Task: estimate the r²SCAN+rVV10 result for GePdSe₃ [C2/m, #12].
Answer: root-mean-square displacement of Pd along one axis at 298 K 0.111 angstrom, root-mean-square displacement of Ge along one axis at 298 K 0.116 angstrom and root-mean-square displacement of Se along one axis at 298 K 0.120 angstrom

Task: estimate the r²SCAN+rVV10 result for F₆H₆O₂Zr [C2/c, #15].
Answer: root-mean-square displacement of Zr along one axis at 298 K 0.090 angstrom, root-mean-square displacement of O along one axis at 298 K 0.132 angstrom, root-mean-square displacement of H along one axis at 298 K 0.169 angstrom and root-mean-square displacement of F along one axis at 298 K 0.132 angstrom